| Compound | Case | Method | Remark | Force on HfF at 13.13 fs (positive back toward the surface) [eV/Å] | Force on HfF at 23.66 fs (positive back toward the surface) [eV/Å] | Force on HfF at 37.04 fs (positive back toward the surface) [eV/Å] | Force on HfF at 51.36 fs (positive back toward the surface) [eV/Å] | Force on HfF at 68.49 fs (positive back toward the surface) [eV/Å] | Force on HfF at 88.5 fs (positive back toward the surface) [eV/Å] |
|---|---|---|---|---|---|---|---|---|---|
| initially bare monoclinic HfO2(-111), then modified (O replaced by 2 F: 5.3 per nm²) | recoil ejection of HfF from the surface, kick along the outward normal to the group HfF as a whole, which has 3 Hf-O and 4 Hf-F bonds to the surface and whose Hf lies 1.86 Å below the highest atom, 1.31 nm² cell at 0 K, one trajectory after a recoil of 20.54 eV | r²SCAN molecular dynamics | may be off, as the trajectory didn't conserve energy well | 3.70 | 5.56 | 7.25 | 7.73 | 4.32 | 5.69 |